Simulation summary

Sc-site Bi in Sc$_2$SbSe [R$\bar{3}$m] (1 in 14) was studied in DFT (r2SCAN), where its DOS within ~0.4 eV of E$_F$ equals 0.493 states/eV per atom.
BiInO3 [Pna21] was studied in DFT-PBEsol, where its optical transition energy (median) equals 5.660 eV.
Within DFT-PBEsol, the (010) surface of Mg3PtPd [Cmcm] (15.9 Å film) is found to have a WF of 2.85 eV.
a (110)-oriented Mo$_4$BSi surface [P4/mcc] (8.1 Å film) was studied in HSE12s, where its WF equals 4.17 eV.
Neutral Cd on the Mg site in MgCdS$_2$ [Pmc2$_1$] (32-atom cell) was studied in hybrid DFT (HSE06), where its calculated max. energy gap near E$_F$ equals 3.135 eV and its calculated ε(lowest unoccupied) − ε(highest occupied) equals 3.135 eV.
Within DFT-PBEsol, Sc-site W in ScHfSb [P4/nmm] (1 in 8) is found to have a DOS within ~0.4 eV of E$_F$ of 0.781 states/eV per atom.
As on a lattice site in Ru (1 in 36) was studied in r2SCAN+SOC (remark: doubtful: it includes the strain energy of another functional's geometry), where its substitutional energy equals 0.80 eV.
A slab cut parallel to the (10$\bar{1}$0) plane of ZrNiAuAl (about 11 Å thick) was studied in DFT-PBEsol, where its WF equals 3.92 eV.
Within DFT-PBEsol, a (100)-oriented SrAg$_4$ surface [I4/mmm] (4.3 Å film) is found to have a surface energy γ of 0.79 J/m2.
Zn-site Hg in PtAu$_2$Zn [P4mm] (1 in 8) was studied in hybrid DFT (HSE06), where its DOS within ~0.4 eV of E$_F$ equals 0.249 states/eV per atom.
Ga-site In (site 1 of 4) in La$_2$AgGa$_{10}$ [C2/m] (1 in 40) was studied in r2SCAN+D3(BJ)-ATM, where its DOS within ~0.4 eV of E$_F$ equals 0.279 states/eV per atom.
Within SevenNet-l3i5 (machine-learned potential), a neutral Au-site vacancy (10-fold site) in CaPd$_4$Au$_8$ [C2/m] (26-atom cell, from the pure elements) is found to have an energy of formation of 0.96 eV.
A slab cut parallel to the (10$\bar{1}$1) plane of V$_7$Co$_6$ (about 8 Å thick) was studied in DFT-PBEsol, where its calculated band gap E$_g$ equals 0.00 eV.
Within DFT (r2SCAN), Hf$_2$NbPd$_{15}$Si$_3$ [Cmmm] is found to have a DOS within ~0.4 eV of E$_F$ of 0.430 states/eV per atom and a NbPd$_5$Si–HfPd$_5$Si mixing energy (P4/mmm endmembers as reference) of 2.135 meV per atom.
Within hybrid DFT (HSE06), the (100) surface of Mg2Cd3Se2Te3 [I-4m2] (4.5 Å film) is found to have a calculated band gap E$_g$ of 2.70 eV.
Within DFT (LDA), Sc$_2$CuAuGa$_2$ [Pmc2$_1$] is found to have a DOS within ~0.4 eV of E$_F$ of 0.574 states/eV per atom.
A nanosheet of HfVS$_2$Se$_2$ [Cm] (2 layers) was studied in r2SCAN+D3(BJ) (remark: doubtful), where its WF equals 6.00 eV.
Within hybrid DFT (HSE06), Pd5Ag [Cmmm] is found to have a calculated band gap E$_g$ of 0.00 eV.
Within DFT-PBEsol, Pt-site Cu (4-fold site) in Ca$_2$TiPt$_3$Si$_4$ [C222] (1 in 9) is found to have a substitutional energy of 1.67 eV.
A slab cut parallel to the (010) plane of SrCaGa$_2$ (about 8 Å thick (on the ordered crystal's own axes)) was studied in vdW-DF-C09, where its DOS within ~0.2 eV of E$_F$ equals 0.621 states/eV per atom.
a (010)-oriented Cd$_2$ZnS$_2$Te surface [Cm] (6.2 Å film) was studied in hybrid DFT (HSE06), where its nearest-neighbor distance averaged over all atoms equals 2.431 angstrom, its slab thickness between the outermost nuclei equals 4.905 angstrom and its shortest interatomic distance d$_{min}$ equals 2.269 angstrom.
Within hybrid DFT (HSE06), the (11-20) surface of BaLaNO [R3m] (7.5 Å film) is found to have a nearest-neighbor distance averaged over all atoms of 2.326 angstrom, a slab thickness between the outermost nuclei of 5.905 angstrom and a shortest interatomic distance d$_{min}$ of 2.242 angstrom.
Neutral Al on the Y site in YSc$_2$Al [P4/mmm] (32-atom cell, from the pure elements) was studied in r2SCAN+rVV10, where its energy of formation equals -0.16 eV.
Al substituting for Pb in pyrite-type PbO2 [Pa-3] (1 in 16) was studied in GAM (remark: doubtful: the cell isn't fully relaxed), where its net magnetic moment of the simulation cell (spin only) equals 0.095 Bohr magnetons and its largest on-site spin moment equals 0.016 Bohr magnetons.